{"formula": "ZrSiC2", "sg": "P6_3mc, no. 186", "case": "(0001) plane strained biaxially by +2.4%, remaining dimensions unchanged", "xc": "DFT (PBEsol)", "orientationally averaged effective hole mass (harmonic average) [m0]": 0.841, "E_strain [meV atom⁻¹]": 16.28, "mean in-plane stress σ_∥ (positive = tensile) [GPa]": 8.189}
{"formula": "CSi2O6", "sg": "C222", "xc": "r2SCAN meta-GGA", "remark": "doubtful", "orientationally averaged effective hole mass (harmonic average) [m0]": 2.419}
{"formula": "Lu2ScAlO6", "sg": "P4/mmm, no. 123", "xc": "DFT (PBE)", "remark": "doubtful", "orientationally averaged effective hole mass (harmonic average) [m0]": 0.693}
{"formula": "W3MoS7Se", "sg": "P3m1, no. 156", "case": "-1.5% [1-100] uniaxial strain, lateral dimensions fixed", "xc": "DFT (PBE)", "orientationally averaged effective hole mass (harmonic average) [m0]": 0.874}
{"formula": "SnSiO4", "sg": "P2_1, no. 4", "xc": "r2SCAN meta-GGA", "remark": "doubtful", "orientationally averaged effective hole mass (harmonic average) [m0]": 4.746}
{"formula": "YSc2In2N5", "sg": "Immm", "xc": "DFT (PBEsol)", "orientationally averaged effective hole mass (harmonic average) [m0]": 0.468}
{"formula": "GaAl2PAs2", "sg": "P3m1, no. 156", "case": "uniaxial strain ε = +1.5% along [0001]", "xc": "DFT (PBE)", "orientationally averaged effective hole mass (harmonic average) [m0]": 0.176, "E_strain [meV atom⁻¹]": 2.015, "uniaxial stress σ (positive in tension) [GPa]": 1.938}
{"formula": "ZnGePAs", "sg": "I2_12_12_1, no. 24", "xc": "DFT (PBE)", "orientationally averaged effective hole mass (harmonic average) [m0]": 0.101}
{"formula": "tetragonal lead titanate", "sg": "P4mm, no. 99", "case": "(001) plane strained biaxially by +1.5%, remaining dimensions unchanged", "xc": "DFT (PBE)", "remark": "doubtful: it relaxed to a cell whose proportions differ from the given one's by over 8%", "orientationally averaged effective hole mass (harmonic average) [m0]": 0.642, "E_strain [meV atom⁻¹]": 4.282, "mean in-plane stress σ_∥ (positive = tensile) [GPa]": 3.505}
{"formula": "Ba2ZrSnO6", "sg": "Fm-3m, no. 225", "case": "[001]–[110] shear strain: +2.4%", "xc": "r2SCAN meta-GGA", "remark": "doubtful", "orientationally averaged effective hole mass (harmonic average) [m0]": 1.230}
{"formula": "orthorhombic tridymite (SiO2)", "sg": "C2221", "case": "+2% biaxial strain in the (100) plane", "xc": "DFT (PBE)", "remark": "doubtful", "orientationally averaged effective hole mass (harmonic average) [m0]": 2.101}
{"formula": "tin dioxide", "sg": "Fd-3m, no. 227", "xc": "r2SCAN+D3(BJ)", "remark": "doubtful", "orientationally averaged effective hole mass (harmonic average) [m0]": 3.187}
{"formula": "InAl3Sb4", "sg": "Amm2", "xc": "GLLB-SC", "orientationally averaged effective hole mass (harmonic average) [m0]": 0.155}
{"formula": "YSc4InN6", "sg": "C2, no. 5", "xc": "DFT (PBEsol)", "orientationally averaged effective hole mass (harmonic average) [m0]": 0.443}
{"formula": "InGaS2", "sg": "P-6m2, no. 187", "xc": "AM05", "orientationally averaged effective hole mass (harmonic average) [m0]": 0.337}
{"formula": "Ga2GeSiO7", "sg": "Cm, no. 8", "xc": "DFT (PBEsol)", "remark": "doubtful", "orientationally averaged effective hole mass (harmonic average) [m0]": 2.067}